First-principles data

According to r2SCAN, Re incorporated on the Zn sublattice (ReZn) in ZnGeO3 ilmenite (1 in 8) has a substitution energy of 5.19 eV.
According to optB88-vdW, Ca incorporated on the Mg sublattice (CaMg) in Pt3MgO6 (Cmmm, #65) (1 in 6) (remark: doubtful: it includes the strain energy of another functional's geometry) has a substitution energy of -1.00 eV.
According to PET-MAD-S 1.6 (machine-learned potential), Li substituting for Zn in MgTiZn2 (P4/mmm) (1 in 16) has a substitution energy of 0.70 eV.
According to PET-MAD-S 1.6 (machine-learned potential), Zn incorporated on the Au sublattice (ZnAu) (4-fold site) in Al4Au3Sr2Sb (P-4m2, #115) (1 in 12) has a substitution energy of 0.70 eV.
At the HSE06 level, As incorporated on the N sublattice (AsN) in NH4At (P-43m, #215) (1 in 8) shows a substitution energy of 2.99 eV.
According to PBEsol, Pb substituting for In in CrPt6In (P4/mmm) (1 in 4) has a substitution energy of 1.38 eV.
At the HSE06 level, Al incorporated on the In sublattice (AlIn) in WZ InAs (1 in 18) (remark: doubtful: it includes the strain energy of another functional's geometry) shows a substitution energy of -0.44 eV.
At the BEEF-vdW level, Cd incorporated on the Al sublattice (CdAl) in AlCuCr (P4/nmm, #129) (1 in 8) shows a substitution energy of 1.65 eV.
According to r2SCAN, Cl incorporated on the S sublattice (ClS) (site 2 of 2) in ordered CdS0.5Se0.5 (Pmm2, #25) (1 in 6) has a substitution energy of 0.65 eV.
According to HSE06, P substituting for Te in Y2TeS (R3m) (1 in 13) (remark: doubtful: it includes the strain energy of another functional's geometry) has a substitution energy of 0.13 eV.
At the r²SCAN+D3(BJ) level, Sb incorporated on the Se sublattice (SbSe) (3-fold site) in Se2Cl (C2/m, #12) (1 in 24) shows a substitution energy of -0.56 eV.
At the LDA level, Fe incorporated on the Se sublattice (FeSe) (site 2 of 2) in β-SeO2 (Pmc21, #26) (1 in 8) (remark: doubtful: it includes the strain energy of another functional's geometry) shows a substitution energy of 0.24 eV.